First-principles data

| compound | symmetry | case | functional | remark | lowest optical phonon frequency at Γ (imaginary shown as negative) [cm-1] |
|---|---|---|---|---|---|
| Hg2ZnTe3 | C2 | +1% uniaxial strain along [100], other dimensions held | PBE | - | 22.27 |
| GeS₂ (germanium(IV) sulfide) | #122 | - | PET-OMat-S+D3(BJ) (machine-learned potential) | doubtful: it relaxed to a cell whose proportions differ from the given one's by over 8% | 98.75 |
| ordered Sb₀.₅P₁.₅Al | #156 | - | MACE-MPA-0 (machine-learned potential) | - | 28.61 |
| SnZrSe₄ | #115 | - | PBE | - | 44.85 |
| YGa2AlN4 | P-42m | - | PET-MAD-S 1.6 (machine-learned potential) | - | 179.3 |
| Fe7Co5Ni2 | P2/m | - | PET-OMat-S (machine-learned potential) | - | 81.28 |
| rocksalt zinc(II) oxide | - | -1% isotropic strain within the (001) plane | LDA | - | 195.6 |
| LiInTe₂ (lithium indium telluride) | #156 | +1.5% isotropic strain within the (0001) plane | PET-MAD-S 1.6 (machine-learned potential) | - | 35.83 |
| Si₂CGe | #122 | +2% isotropic strain within the (001) plane | PBEsol | - | 146.0 |
| ordered Mg₀.₅Zn₀.₅Se | #156 | +1.6% isotropic strain within the (0001) plane | PBEsol | - | 51.83 |
| AgAsS₂ | #166 | - | PBE | - | -46.01 |
| ordered W₀.₇₅Mo₀.₂₅O₃ | #75 | -1% isotropic strain within the (001) plane | PBE | - | -196.1 |